Crystal & Symmetry & Functional & Remark & ħω_p of the lowest plasmon (most conductive polarisation or polarisation average) [eV] \\
\hline
orthorhombic Sc5Pt4Ge6 & Immm, #71 & r2SCAN, for the best-conducting or the mean polarisation & above a zero of ε1 at 0.78 eV that is too damped to count & 17.17 \\
Co9Ge4B2 & I-42m & r2SCAN, for the best-conducting or the mean polarisation & above a zero of ε1 at 0.96 eV that is too damped to count & 21.18 \\